Computed values

Q: What does r²SCANh give for the calcium copper nitride CaCuN (P4/nmm) (NM calculation)?
A: The calculated least direct gap is 0.62 eV and the density is 5.09 g/cm³.

Q: What does hybrid DFT (HSE06) give for Ca2CuZn2As3 (P63/mmc)?
A: The calculated least direct gap is 0.77 eV, the density is 4.99 g/cm³ and the energy above competing phases is -1 meV/atom.

Task: estimate the hybrid DFT (HSE06) result for the sodium lithium beryllium arsenide Na2LiBe3As3 (P-6m2).
Answer: calculated least direct gap 1.42 eV

Q: What does hybrid DFT (HSE06) give for cubic perovskite strontium metasilicate?
A: The calculated least direct gap is 5.41 eV.

Task: estimate the hybrid DFT (HSE06) result for BeLi2TeBr2 (R3m).
Answer: calculated least direct gap 4.02 eV

Q: What does r²SCANh give for MgGeAs2 (I-42d)?
A: The calculated least direct gap is 1.72 eV, the density is 4.19 g/cm³ and the energy above competing phases is 5 meV/atom.

Task: estimate the hybrid DFT (HSE06) result for the lanthanum platinum antimonide LaPtSb (F-43m).
Answer: calculated least direct gap 0.87 eV, density 9.57 g/cm³ and energy above competing phases 32 meV/atom

Task: estimate the r²SCAN+rVV10 result for PoSeS (P3m1).
Answer: calculated least direct gap 0.92 eV

Q: What does hybrid DFT (HSE06) give for KAu3Te2 (P-3m1)?
A: The calculated least direct gap is 1.97 eV.

Q: What does hybrid DFT (HSE06) give for the calcium titanium fluoride Ca2TiF6 (I4/mmm)?
A: The calculated least direct gap is 3.48 eV.

Task: estimate the DFT (r2SCAN) result for BeCN2 (I-42d) (NM calculation).
Answer: calculated least direct gap 4.94 eV

Q: What does DFT (r2SCAN) give for ordered RaTe0.8Se0.2 (I4/m)?
A: The calculated least direct gap is 2.43 eV.

Task: estimate the DFT-PBE result for CsCuF4 (P4/mmm).
Answer: calculated least direct gap 0.15 eV

Q: What does r²SCAN+rVV10 give for Ba4Sb2O (I4mm)?
A: The calculated least direct gap is 0.91 eV.

Q: What does hybrid DFT (HSE06) give for the rubidium silver sulfide RbAg3S2 (P-3m1)?
A: The calculated least direct gap is 3.09 eV.

Task: estimate the hybrid DFT (HSE06) result for the potassium silver bismuth oxide KAgBi2O4 (C2).
Answer: calculated least direct gap 2.25 eV